Calculated properties

zinc-blende GaAs (space group F-43m), O on As's site next to a vacancy of Ga, charge 0, spin 1, about Cs symmetry, nucleus: As with 3 Ga at 2.44 to 2.47 Å, 3.61 Å from the atom with the most spin; PBEsol on HSE06 geometries (remark: the isotropic part lacks core polarization; in a test radical the isotropic part was over 25% off the all-electron value); isotropic ⁷⁵As hyperfine coupling a: 153 MHz; axial ⁷⁵As hyperfine coupling b (A∥ = a + 2b): 31.0 MHz